Computed values

[HSE06] m-HfO2, F_i-Lu_Hf associate (remark: Lu_Hf–F_i can rearrange into a lower defect; F_i can rearrange into a lower defect): association energy (isolated defects minus complex) for Lu_Hf⁻ + F_i⁻ -> (Lu_Hf-F_i)²⁻ = 0.12 eV
[HSE06] indium gallium zinc oxide (InGaZnO4) [No. 10], v_Ga-Sn_In associate, long-range-ordered alloy (remark: v_Ga can rearrange into a lower defect): association energy (isolated defects minus complex) for Sn_In⁺ + v_Ga³⁻ -> (Sn_In-v_Ga)²⁻ = 1.04 eV
[PBE0] baddeleyite (ZrO2), Si_Zr-N_O associate (remark: N_O–Si_Zr(+4) has rearranged away from the named sites): association energy (isolated defects minus complex) for N_O⁴⁺ + Si_Zr⁰ -> (N_O-Si_Zr)⁴⁺ = 2.23 eV
[HSE06] anatase TiO2 [I41/amd], Al on Ti's site next to Mg on Ti's site (remark: the host may rearrange around Al_Ti–Mg_Ti(+1); a lower state of Al_Ti–Mg_Ti(+1) may be missing; the host may rearrange around Mg_Ti(+1)): association energy (isolated defects minus complex) for Al_Ti⁰ + Mg_Ti⁺ -> (Al_Ti-Mg_Ti)⁺ = 1.55 eV
[HSE06] ordered Hf0.5Zr0.5O2 [No. 7], Y_Zr-Sc_Hf associate, long-range-ordered alloy: association energy (isolated defects minus complex) for E_F at midgap = -0.12 eV, association energy (isolated defects minus complex) for E_F at the CBM = -0.12 eV, association energy (isolated defects minus complex) for neutral pair from neutral constituents = 0.71 eV
[HSE06] β-Si3N4 [P63/m], C on N's site next to interstitial O: association energy (isolated defects minus complex) for E_F at the VBM = 2.59 eV, association energy (isolated defects minus complex) for neutral pair from neutral constituents = 1.90 eV
[HSE06] rutile GeO2, H_i-N_O associate (remark: N_O–H_i(+6) can rearrange into a lower defect; N_O–H_i(+6) may not be converged; the host may rearrange around N_O–H_i(+6); N_O(+5) can rearrange into a lower defect; N_O(+5) may not be converged; the host may rearrange around N_O(+5)): association energy (isolated defects minus complex) for N_O⁵⁺ + H_i⁺ -> (N_O-H_i)⁶⁺ = -1.11 eV
[HSE06] wurtzite GaN [No. 186], v_N-v_Ga associate (remark: a lower state of v_Ga–v_N(+2) may be missing): association energy (isolated defects minus complex) for v_Ga⁺ + v_N⁺ -> (v_Ga-v_N)²⁺ = 2.19 eV
[HSE06] β-Ga2O3 [C2/m], Al on Ga's site next to Be on Ga's site: association energy (isolated defects minus complex) for Al_Ga⁰ + Be_Ga⁺ -> (Al_Ga-Be_Ga)⁺ = 0.01 eV, association energy (isolated defects minus complex) for Al_Ga⁰ + Be_Ga⁰ -> (Al_Ga-Be_Ga)⁰ = -0.01 eV, association energy (isolated defects minus complex) for Al_Ga⁰ + Be_Ga⁻ -> (Al_Ga-Be_Ga)⁻ = -0.02 eV
[r²SCAN] 4H-SiC [P63mc], Be on Si's site next to N on C's site: association energy (isolated defects minus complex) for Be_Si⁻ + N_C⁺ -> (Be_Si-N_C)⁰ = 1.18 eV, association energy (isolated defects minus complex) for Be_Si²⁻ + N_C⁺ -> (Be_Si-N_C)⁻ = 1.79 eV
[HSE06] sapphire (Al2O3), H_i-Hf_Al associate: association energy (isolated defects minus complex) for E_F at the VBM = -0.26 eV, association energy (isolated defects minus complex) for E_F at midgap = -0.26 eV, association energy (isolated defects minus complex) for neutral pair from neutral constituents = 4.01 eV
[HSE06] sinoite (Si2N2O), H_i-P_Si associate: association energy (isolated defects minus complex) for E_F at midgap = 0.42 eV, association energy (isolated defects minus complex) for neutral pair from neutral constituents = 3.63 eV
[PBE0] hexagonal BN, v_N-v_B associate (remark: v_B can rearrange into a lower defect): association energy (isolated defects minus complex) for v_B⁻ + v_N⁺ -> (v_B-v_N)⁰ = 4.69 eV, association energy (isolated defects minus complex) for v_B⁻ + v_N⁰ -> (v_B-v_N)⁻ = 5.99 eV
[HSE06] cubic Sc2O3 [No. 206], v_Sc-Al_Sc associate (remark: the host may rearrange around Al_Sc–v_Sc(+1); the host may rearrange around v_Sc(+1)): association energy (isolated defects minus complex) for Al_Sc⁰ + v_Sc⁺ -> (Al_Sc-v_Sc)⁺ = 0.57 eV
[HSE06] zinc blende GaAs, Si_As-In_Ga associate (remark: In_Ga–Si_As(0) may not be converged): association energy (isolated defects minus complex) for E_F at the VBM = 0.03 eV, association energy (isolated defects minus complex) for neutral pair from neutral constituents = 0.03 eV
[r²SCAN] wurtzite ZnO [P63mc], Cl on O's site next to Li on Zn's site (remark: Li_Zn probably holds its hole too weakly here): association energy (isolated defects minus complex) for Cl_O⁺ + Li_Zn⁻ -> (Cl_O-Li_Zn)⁰ = 0.85 eV